DFT results

When O interstitial in amorphous InGaZnO4 (site with a peroxide configuration at q = 0, O–Ga = 1.91 Å and O–In = 2.13 Å on one O, O–In = 2.19 and 2.33 Å on the other) is calculated with r2SCAN (remark: a learned potential made the glass; not checked against measurements, and a related check on crystals missed; the RPA puts such levels lower in energy; one site in one model; includes a lasting rearrangement of the glass), the transition level below conduction band (0/-2) is 0.82 eV.